Calculated properties

formula	symmetry	case	method	remark	result	experimental value
Mo6NiSe8	R-3	-	DFT (PBE)	-	N(E) within ~0.4 eV of E_F 0.765 states/eV per atom; spin polarization P close to the Fermi level -17.39 %; largest atomic spin magnetic moment 0.474 μB	-
Fe	I4/mmm	+1.6% uniaxial strain along [100], other dimensions held	DFT (r2SCAN)	-	N(E) within ~0.4 eV of E_F 1.137 states/eV per atom; largest atomic spin magnetic moment 2.550 μB; strain energy 3.566 meV/atom; uniaxial stress (tension positive) 6.688 GPa	unstrained Fe (γ (fcc), Fm-3m): ordered moment 0.7 μB (for Fe, approximate, metastable γ-Fe at low temperature)
Sn₂Si₄C₅Ge	P3m1	+2% biaxial strain in the (0001) plane	rev-vdW-DF2	doubtful	N(E) within ~0.4 eV of E_F 0.175 states/eV per atom	-
SrSn₂	P4₃32	-	DFT (r2SCAN)	-	N(E) within ~0.4 eV of E_F 0.182 states/eV per atom	-
VMn₃O₈	Pmmm	+1% biaxial strain in the (010) plane	DFT (PBE)	-	N(E) within ~0.4 eV of E_F 0.253 states/eV per atom; spin polarization P close to the Fermi level 31.62 %; largest atomic spin magnetic moment 2.447 μB; strain energy 2.985 meV/atom; average of the two in-plane principal stresses (tension taken as positive) 5.029 GPa	-
Ti₄S₅SeTe₂	P3m1	at 2 GPa	DFT (LDA)	doubtful	N(E) within ~0.4 eV of E_F 0.652 states/eV per atom	-
NbV3O8	Cm	spins ferromagnetic	DFT (PBE)	-	N(E) within ~0.4 eV of E_F 0.417 states/eV per atom; spin polarization P close to the Fermi level 90.55 %; largest atomic spin magnetic moment 1.019 μB	-
MgAl	R-3m	-	DFT (PBEsol)	-	N(E) within ~0.4 eV of E_F 0.416 states/eV per atom	-
Zr3Si3N8	R-3m	-	DFT (PBE)	-	N(E) within ~0.4 eV of E_F 0.085 states/eV per atom	-
HfTi₂Mo₃N₆	P3m1	+0.8% biaxial strain in the (0001) plane	DFT (r2SCAN)	-	N(E) within ~0.4 eV of E_F 0.395 states/eV per atom; strain energy 2.003 meV/atom; average of the two in-plane principal stresses (tension taken as positive) 4.126 GPa	-
V₄InC₃	P6₃/mmc	-	DFT (PBE)	-	N(E) within ~0.4 eV of E_F 0.469 states/eV per atom	-
Ti₃O	P312	+2% biaxial strain in the (0001) plane	DFT (PBEsol)	-	N(E) within ~0.4 eV of E_F 0.665 states/eV per atom; strain energy 10.57 meV/atom; average of the two in-plane principal stresses (tension taken as positive) 6.212 GPa	-
Pt₂Ge₃	Pnma	+2.4% uniaxial strain along [001]	DFT (r2SCAN)	-	N(E) within ~0.4 eV of E_F 0.252 states/eV per atom; strain energy 5.440 meV/atom; uniaxial stress (tension positive) 4.164 GPa	-
NiAuIn2	C2/m	-	DFT (LDA)	-	N(E) within ~0.4 eV of E_F 0.411 states/eV per atom	-
WS₃	P6/mmm	-	PBE+D3(BJ)	-	N(E) within ~0.4 eV of E_F 0.536 states/eV per atom	-
TiMoS₂Se₂	P3m1	+1.5% uniaxial strain along [11-20], other dimensions held	DFT (LDA)	doubtful: the average over energy may be far from the value at the Fermi level itself, and can even change the other way	N(E) within ~0.4 eV of E_F 0.296 states/eV per atom	-
Ru2CoPdSi8	R3m	at 6 GPa	WC	-	N(E) within ~0.4 eV of E_F 0.345 states/eV per atom	-
Ta₂W₃Ge₂Si₈	Fmm2	+1% biaxial strain in the (001) plane	r2SCAN+SOC	-	N(E) within ~0.4 eV of E_F 0.238 states/eV per atom	-
TaNbMo₂S₈	Pm	-3.6% uniaxial strain along [010], other dimensions held	rVV10	-	N(E) within ~0.4 eV of E_F 0.524 states/eV per atom; strain energy 16.56 meV/atom; uniaxial stress (tension positive) -7.877 GPa	-
VRu₂IrO₈	Imm2	at 10 GPa	DFT (PBE)	-	N(E) within ~0.4 eV of E_F 0.510 states/eV per atom	-
Ta3AlC2	P63/mmc	+3.6% biaxial strain in the (0001) plane	LAK	-	N(E) within ~0.4 eV of E_F 0.272 states/eV per atom	-
CuAl2-type CrSb₂	-	spins alternating (110) planes	DFT (PBE)	-	N(E) within ~0.4 eV of E_F 0.660 states/eV per atom; largest atomic spin magnetic moment 2.295 μB; E − E(FM start) 9.08 meV per Cr atom	CrSb2 (phase not stated): ordered moment 1.94 μB (for Cr, 4 K, neutron diffraction)
Li₃V₃NbO₈	C2/m	-3% biaxial strain in the (001) plane	PBE+U	-	N(E) within ~0.4 eV of E_F 0.121 states/eV per atom; spin polarization P close to the Fermi level -5.34 %; largest atomic spin magnetic moment 1.894 μB	-
WMoN₂	P3m1	P3m1 order with 12% unlike pairs	PBE+SOC	-	N(E) within ~0.4 eV of E_F 0.390 states/eV per atom	-